Simulation summary

Calculations on the (10-11) surface of RhF3 [R-3c] (top layer half a layer of Rh, then F, from the bulk band edges) with r2SCAN meta-GGA yield a VBM depth below vacuum of 6.48 eV.

With r2SCAN+rVV10, we obtain for the (021) surface of CsTmCdTe3 [Cmcm] (top layer half a layer of Tm, then Te, from the bulk band edges) (remark: 4f levels left out) a VBM depth below vacuum of 4.08 eV.